Computed values

* Sr$_{2}$ZnSi in #38: r2SCAN compression modulus 35 GPa
* Au2Ga2Sn in P63/mmc: r2SCAN compression modulus 88 GPa
* Li$_{24}$RuNb$_{7}$O$_{28}$ in #1: r2SCAN compression modulus 104 GPa
* Mg$_{3}$Pt$_{5}$ in #65: r2SCAN compression modulus 169 GPa
* CdGaSbTe in #160: r²SCAN+rVV10 compression modulus 48 GPa
* Sr$_{3}$GeN$_{3}$ in #148: r²SCAN+rVV10 compression modulus 74 GPa
* Sr$_{3}$Ga$_{3}$Ge$_{2}$TaO$_{14}$ in #150: r2SCAN compression modulus 102 GPa
* VW23Rh48 in Pm: r2SCAN compression modulus 309 GPa
* In$_{2}$TeS$_{2}$ in #36: r²SCAN+rVV10 compression modulus 25 GPa
* SrPd$_{3}$Bi$_{2}$ in #12: r2SCAN compression modulus 80 GPa
* LiIrZn$_{2}$ in #225: r2SCAN compression modulus 132 GPa
* Cd$_{3}$UO$_{6}$ in #14: r2SCAN compression modulus 132 GPa